Calculated properties

| compound | system | functional | shortest adsorbate–surface N–Ni distance [Å] |
|---|---|---|---|
| adsorbed NH3 on bare Ni(100) | coverage 1.04 per nm², intact | RPBE | 2.06 |